First-principles data

[DFT (r2SCAN)] MgCu2Zn2 in R-3m: absorption of a small sphere in water (400 to 700 nm) = 15 μm²/μm³, absorption of a small sphere in water (700 to 1350 nm) = 4.1 μm²/μm³
[DFT (r2SCAN)] tetragonal AuNb14Ta in P4/mmm, #123: absorption of a small sphere in water (400 to 700 nm) = 13 μm²/μm³, absorption of a small sphere in water (700 to 1350 nm) = 3.2 μm²/μm³
[DFT (r2SCAN)] tetragonal AlCuPt2La in I-4m2, #119: absorption of a small sphere in water (400 to 700 nm) = 19 μm²/μm³, absorption of a small sphere in water (700 to 1350 nm) = 5.3 μm²/μm³
[r2SCAN+rVV10] La3P2S in P-3m1: absorption of a small sphere in water (400 to 700 nm) = 9.1 μm²/μm³, absorption of a small sphere in water (700 to 1350 nm) = 17 μm²/μm³
[DFT (r2SCAN)] monoclinic AuPtBa3 in C2/m, #12: absorption of a small sphere in water (400 to 700 nm) = 26 μm²/μm³, absorption of a small sphere in water (700 to 1350 nm) = 11 μm²/μm³
[DFT (r2SCAN)] hexagonal Sc2PTe in P63/mmc, #194: absorption of a small sphere in water (400 to 700 nm) = 13 μm²/μm³, absorption of a small sphere in water (700 to 1350 nm) = 7.5 μm²/μm³
[DFT (r2SCAN)] hexagonal Al3Rh2RuSc3 in P-62m, #189: absorption of a small sphere in water (400 to 700 nm) = 14 μm²/μm³, absorption of a small sphere in water (700 to 1350 nm) = 7.3 μm²/μm³
[DFT (r2SCAN)] tetragonal CuLaAs2 in I4/mmm, #139: absorption of a small sphere in water (400 to 700 nm) = 14 μm²/μm³, absorption of a small sphere in water (700 to 1350 nm) = 6.9 μm²/μm³